Compound & Space group & Case & Theory & Remark & Result \\
\hline
W$_5$As$_4$(110) surface & I4/m & 13.6 Å thick & optPBE-vdW & - & density of states within about 0.2 eV of the Fermi energy 0.586 states/eV per atom \\
SrZn$_2$GeSi(100) surface & I4mm & 4.3 Å thick & r2SCAN+SOC & - & density of states within about 0.2 eV of the Fermi energy 0.315 states/eV per atom \\
PrAgPb(10$\bar{1}$0) surface & P6$_3$mc & 8.4 Å thick & PBEsol+SOC & not the ground state & density of states within about 0.2 eV of the Fermi energy 2.996 states/eV per atom; largest local spin magnetic moment μ$_{spin}$ 2.098 μB; maximum magnitude of the site-projected orbital moment 1.625 μB \\
Ho$_2$SbO$_2$(101) surface & I4/mmm & 3.6 Å thick & GGA-PBEsol & - & density of states within about 0.2 eV of the Fermi energy 1.286 states/eV per atom; spin polarisation in the vicinity of the Fermi level -72.67 %; largest local spin magnetic moment μ$_{spin}$ 3.712 μB \\